DFT results

crystal; symmetry; system; theory; remark; result; measured
NaAlTe3; Pnma; -; r²SCAN+rVV10; -; incompressibility 23 GPa; -
BiGeO4; I41/a; -; r²SCAN+rVV10; -; "charge-current spin polarization P_j (majority spin positive) 0.00 %; rms Fermi velocity 2.10 10⁵ m/s; minimum plasma frequency over all directions 1.78 eV; ρλ figure of merit 32.4 10⁻¹⁶ Ω m²; best-axis resistivity scaling figure of merit ρ_0 × λ 31.8 10⁻¹⁶ Ω m²; resistivity–mean free path product along the least favorable axis 32.7 10⁻¹⁶ Ω m²"; -
Mg4NiO5; R-3m; -; r²SCAN+U; -; calculated min. direct gap 3.67 eV; -
Zn8Se7S; F-43m; -; r²SCANh; -; formation energy from the elements -0.92 eV per atom; -
BaY2ReIrH12; R3m; (01-15) surface; r²SCAN; may be polar; surface energy σ 0.53 J m⁻²; -
Zn5Be4Fe3Si6O24; P1; -; r²SCAN+U, Reuss's bound at 300 K; -; r2SCAN+U Reuss bulk modulus B_R at room temperature 129.7 GPa; -
Ru2TiSi; Fm-3m; -; r²SCAN's bands fitted to HSE06's (with spin-orbit coupling); -; bandgap of the input band structure (HSE06 with SOC) 0.71 eV; -
Li5Pd4As; P4/m; -; r²SCAN; -; formation energy from the elements -0.51 eV per atom; -
LuHfN2; I41/amd; -; GGA-PBEsol; -; "modulus of rigidity 179 GPa; E 430 GPa"; -
Hf2GeO6; P42/mnm; -; HSE06; without LO-TO splitting; highest optical phonon frequency at Γ 814 1/cm; -
rock-salt ZnO; Fm-3m; -; Boltzmann equation in r²SCAN; -; "off-diagonal share of the lattice thermal conductivity at room temperature from r2SCAN Boltzmann transport 4.02 %; anisotropy factor κ_lat(max)/κ_lat(min) at room temperature from the BTE with the r2SCAN meta-GGA 1.00; lattice thermal conductivity along the least conductive direction at room temperature (r2SCAN) 10.2 W/m-K; average phonon linewidth-to-frequency ratio at room temperature from the Boltzmann transport equation with r2SCAN 6.25 %; Tr(κ_L)/3 at room temperature from DFT (r2SCAN) and the Boltzmann transport equation 10.15 W/m-K"; ZnO (wurtzite, P63mc): thermal conductivity 60 W/(m K) (300 K)
Cr3Ga; Fm-3m; (2 1 0) surface; r²SCAN; -; surface energy σ 2.01 J m⁻²; -
ordered MnGa1.5Al0.5O4; R-3m; -; r²SCAN+U; -; "volumetric mass density 5.32 g/cm^3; decomposition energy (negative if stable) 4 meV atom⁻¹"; -
TmTa2B6; P6/mmm; -; r²SCAN; 4f moments left out; net spin moment 0.00 Bohr magnetons per atom; -
MgBe4TeSe4; I-4; (1 3 0) surface; r²SCAN+rVV10; -; surface energy σ 0.75 J m⁻²; -
RbNaMgCl4; Pmc21; -; r²SCAN; -; clamped-ion permittivity ε_∞ computed with the r2SCAN functional 2.58; -